cubic HgCa3F8 (space group No. 221) | HSE06 (remark: doubtful: it includes the strain energy of another functional's geometry) | ΔH_mix relative to CaF2 (Fm-3m) and HgF2 (Fm-3m): 1.131 meV/atom
cubic Hg3CaF8 (space group No. 221) | HSE06 (remark: doubtful: it includes the strain energy of another functional's geometry) | ΔH_mix relative to CaF2 (Fm-3m) and HgF2 (Fm-3m): -0.591 meV/atom
CaHgF4 (space group P4/mmm) | HSE06 (remark: doubtful: it includes the strain energy of another functional's geometry) | ΔH_mix relative to CaF2 (Fm-3m) and HgF2 (Fm-3m): 0.810 meV/atom